a-InGaZnO₄ (cooling rate 270 K/ps), O atom (bonded to 1 In, 1 Ga and 2 Zn; 3.64 Å from the defect) at an O vacancy holding two H (charge +2; as one H on metal and a hydroxyl; the missing O was bonded to 1 In, 1 Ga and 2 Zn; nearest metals Ga at 1.8 Å, Zn at 2.1 Å, In at 2.3 Å, Zn at 2.5 Å and Zn at 3.3 Å); r2SCAN (remark: not checked against measurements; a learned potential made the glass; without the cell's charged background, about 0.2 eV higher per unit of positive charge; with the core hole its sign may differ); initial-state O 1s core-level shift (CLS) from the mean O binding energy in the defect-free film: -0.22 eV; initial-state O 1s core-level shift (CLS) from the same atom's binding energy in the pristine structure: -0.25 eV